Calculated properties

compound & case & functional & remark & d(H–N) of the reacting pair at the TS [Å] & d(Hf–O) of the reacting pair at the TS [Å] & d(O–H) of the reacting pair at the TS [Å] & d(Hf–N) of the reacting pair at the TS [Å] \\
\hline
amorphous HfO2 with 6.7 OH per nm² & reaction O-H* + Hf(NMe2)4 → O-Hf(NMe2)3* + HNMe2 (Hf(NMe2)4 = tetrakis(dimethylamido)hafnium) at a full inhibitor layer of butanethiol (bound by BuSH + OH* → C4H9S* + H2O; 3.3 per nm²), less one molecule per cell,, 1.19 nm² cell & r²SCAN+rVV10 & an unconfirmed saddle; one patch of a glass that a learned potential made & 1.50 & 2.27 & 1.09 & 2.18 \\